Calculated properties

Calculations on the initial uptake of bis(cyclopentadienyl)dimethylhafnium with no inhibitor on bare Ru(0001) versus amorphous HfO2 with 6.7 OH per nm² (precursor at 10 Pa) with transition-state theory on r2SCAN+rVV10 (no better than guessing on published processes) (remark: this method missed its lab check on sticking probabilities; first steps on ideal surfaces, not a film's selectivity; one patch of a glass that a learned potential made; this approach missed its lab check on selectivity; uptake on Ru(0001) may be too high) yield a log10[uptake rate on Ru(0001) / uptake rate on HfO$_2$] at 150 °C of 1.8, a log10[uptake rate on Ru(0001) / uptake rate on HfO$_2$] at 250 °C of 2.7 and a log10[uptake rate on Ru(0001) / uptake rate on HfO$_2$] at 350 °C of 3.3.